DFT results

At the rev-vdW-DF2//r2SCAN+rVV10 level, the removal of one surface atom as GeI(g) on Ge(100)-p(2×2) + 4.7 I/nm², adsorbed on the bare buckled-dimer surface (1.28 nm² slab cell) (remark: not checked against measurements; an upper bound) shows a removal energy (at the easiest site found, with any ligands taken from the surface) of 3.59 eV.
At the DD-r2SCAN level, a carbon vacancy defect next to a substitutional sulfur impurity at the carbon site in 4H-carborundum (P63mc, No. 186) (on a hexagonal C lattice site and a quasi-cubic C lattice site, respectively, total spin moment 1 μB in the +3 charge state and 0 μB in the +2 charge state) (remark: the pair isn't bound at some charges; such values missed their lab check) shows a relaxation energy (charge +3, from the geometry of charge +2) of 0.59 eV, a Huang Rhys factor (charge +3, from the geometry of charge +2) of 12, an effective phonon energy (charge +3, along the +3/+2 configuration coordinate) of 43 meV, a relaxation energy (charge +2, from the geometry of charge +3) of 0.60 eV, a Huang Rhys factor (charge +2, from the geometry of charge +3) of 12 and an effective phonon energy (charge +2, along the +3/+2 configuration coordinate) of 46 meV.
At the HSE06 level, an O vacancy with 2 Al in place of 2 Hf beside it near the interface of monoclinic HfO2(001) on amorphous SiO2 (0.2 Å into the monoclinic HfO2 from interface 1) (remark: one site in one model) shows a net spin moment (charge state 0) of 0.00 μB.
At the rev-vdW-DF2 level, C2H5 on the COD-covered Ru(0001) surface (1.3 COD nm⁻²) (1.59 nm² cell, cod: 1,5-cyclooctadiene) (remark: this method missed its lab check on clean surfaces; the clean surface's cell may differ in width) shows a change in adsorption energy from the clean surface (positive if weaker) of 0.21 eV.
At the r2SCAN+rVV10 level, HCOOH adsorbed on bare Ni(111) (coverage 1.20 per nm², intact) shows a shortest bond from adsorbate O to surface Ni of 2.01 Å, a largest change in C-O bond length on adsorption of -0.041 Å, a largest change in O-H bond length on adsorption of 0.038 Å and a largest change in C-H bond length on adsorption of -0.004 Å.
According to r2SCAN+rVV10, tetragonal (P42/nmc) HfO2 with Gd on 12.5% of the cation sites and compensating vacancies on 3.12% of the O sites (clamped to the polar phase's (001) plane at -2% biaxial strain, in its own lowest orientation, one quasi-random Hf28Gd4O62 cell) (remark: the tetragonal cell is distorted, and is tetragonal only on average) has a mean in-plane stress (positive if tensile) of -6.2 GPa.
At the HSE06 on r2SCAN+rVV10 geometries level, a freestanding (112)-oriented tetragonal ZrO2 (P42/nmc) thin film with a thickness of 8 cation layers (3.6 x 3.6 x 5.2 Å reference cell for hkl, uncovered surfaces) (remark: not checked against measurements; it may have no barrier to the lower form; only metastable; the k-mesh can miss a band edge) shows an electron affinity (from the bulk band edge, mean of both faces) of 2.08 eV.
At the r2SCAN level, an O atom (bonded to 2 In and 1 Ga at 1.80 to 2.31 Å) in non-crystalline In–Ga–Zn oxide with [In]:[Ga]:[Zn] = 4:1:1 (sample 6, generated by quenching, no defect introduced) (remark: such values missed their lab check; a learned potential made the glass) shows a quadrupole coupling C_Q of ¹⁷O of 2.08 MHz and a field-gradient asymmetry η of 0.58.
At the ωB97M-V//ωB97X-D3(BJ) level, the gas-phase dissociative ionization e⁻ + Co(CO)2(NO)(SMe2) → Co(CO)2(SMe2) + NO⁺ + 2 e⁻ (remark: not checked against measurements; spin-contaminated) shows a thermochemical threshold energy at 0 K of 11.03 eV.
At the r2SCAN with half a core hole level, an O atom (neighbours Ga at 1.80 Å (which has 4 O), Zn at 1.91 Å (4 O), In at 2.39 Å (5 O)) in amorphous In-Ga-Zn oxide (In:Ga:Zn = 1:4:1) (defect-free, quenched sample 8, 1 eV broadening, energy scale calibrated to ZnO's measured peak) (remark: such values missed their lab check; a learned potential made the glass) shows an onset of the O K-edge absorption (where the cross-section reaches 0.25 Mb) of 531.75 eV, a centroid of the O K-edge absorption (over 528 to 548 eV) of 538.74 eV, a peak energy of the O K-edge absorption (1st of 4 peaks) of 533.3 eV, a peak energy of the O K-edge absorption (2nd of 4 peaks) of 536.1 eV, a peak energy of the O K-edge absorption (3rd of 4 peaks) of 537.9 eV and a peak energy of the O K-edge absorption (4th of 4 peaks) of 542.5 eV.
At the B3LYP-D4/C-PCM level, the third intermediate in the aqueous cleavage of the Si-Si bond of SiF3-SiH2F (a cluster model of silicon) by F⁻ (3 further explicit waters, etchant at 1 mol/L, associative path; at this point: with the bond broken and a new group on the center) shows a Si-Si distance (bond to the leaving group) of 6.070 Å, a Si-O distance (new bond) of 1.698 Å and an angle between the new bond and the bond to the leaving group of 7 degrees.
According to r2SCAN+rVV10, La/V co-doped tetragonal ZrO2 (P42/nmc) with 3.12% La and 3.12% V on the cation sites (stress-free, Zr30LaVO64 SQS supercell, one configuration) has an effective coordination number of O of 3.2 and a mean bond length of O of 2.129 Å.
At the r2SCAN+rVV10 level, the band of the N-H stretch of hydrogen-bonded NH bonded to Ga and Hf (one mode per cell) at the reacting site after the step N-H* + HfCl4 → N-HfCl3* + HCl on GaN(10-10) fully covered with Ga–NH2 and N–H groups (one adsorbate per top-layer Ga or N) (1.0 nm² per periodic cell) (remark: not checked against measurements; the product may have lower forms) shows an infrared intensity (per cell, field normal to the surface) of 11 km/mol.
At the LDA level, a 6-layer stack of WS2 in AbA BcB AbA BcB CaC AbA stacking (sites lettered from the bottom, anions in capitals) (remark: not checked against measurements; the LDA lacks long-range dispersion) shows an interlayer binding energy (per interface) of 12.09 meV/Å².
At the r2SCAN+rVV10 level, MeOH adsorbed on GaAs(100)-(2×2), ending in As-S pairs (molecular adsorption, coverage 0.78 nm⁻²) shows a deformation energy of the surface of 0.02 eV, a deformation energy of the adsorbate of 0.01 eV, an interaction energy of the deformed adsorbate and surface of -0.58 eV, a nonlocal dispersion term of the adsorption energy of -0.18 eV, a zero-point energy change on adsorption of 0.03 eV and a highest harmonic wavenumber of the adsorbate of 3679 cm-1.
At the HISS level, O_i near the a-Al2O3/a-InGa3Zn2O8 interface (located 0.2 Å from interface 1 within a-Al2O3, at q = +1 bonded to 1 Ga + 1 O, at q = -2 bonded to 2 Ga + 1 Zn) (remark: one site in one model; its depth differs with its charge; the same calculation in HSE06 missed its lab check) shows a transition level above valence band of amorphous InGa3Zn2O8 (0/-2) of 2.79 eV.